formula & symmetry & method & remark & formation energy [eV per atom] \\
\hline
ScZnAlC2 & P-4m2 & MACE-MPA-0 (machine-learned potential) & - & 0.2 \\
As₃InO₄Se₂ & Amm2 & DFT-PBEsol & - & -0.8 \\
Ru₂CoCuAl₂ & P4/mmm & DFT-PBE & - & -0.2 \\
PtNiSi₂ & P4mm & DFT (LDA) & - & -0.6 \\
Cs₂CaH₂Cl₂ & P4/mmm & PBE+D3(BJ) & - & -1.4 \\
DyCr₄Al₈ & I4/mmm & DFT-PBE & - & -0.2 \\
NaIn & R-3m & MS2 & doubtful: it includes the strain energy of another functional's geometry & 0.0 \\
YNbO₄ & P-4m2 & DFT (LDA) & - & -3.4 \\
CrMnB₄ & Pmmm & DFT-PBEsol & not the ground state & -0.3 \\
Ta₃Zr₅Si₈ & Pmm2 & PET-OMat-S (machine-learned potential) & - & -0.4 \\
Zr₅Nb & Pmm2 & PET-OMAD-S (machine-learned potential) & - & 0.1 \\
IrSn4 & Ccce & SevenNet-0 (machine-learned potential) & - & -0.2 \\